Calculated properties

| compound | symmetry | system | method | static relative permittivity | measured |
|---|---|---|---|---|---|
| monoclinic ordered Cs0.4Na0.6H | C2/m, monoclinic | - | DFT-r2SCAN | 12.3 | - |
| rhombohedral ScBiSbInO6 | R3, rhombohedral | external pressure of 8 GPa | DFT-PBEsol | 39.1 | - |
| rhombohedral LaScO3 | R-3, rhombohedral | lattice fixed to that of LaLuO3 | DFT-r2SCAN | 33.8 | unstrained LaScO3 (Pnma): static permittivity = 30 (298 K) |
| hexagonal Al5C3N | P63mc, hexagonal | +3% (10-10) biaxial strain | DFT-PBEsol | 16.6 | - |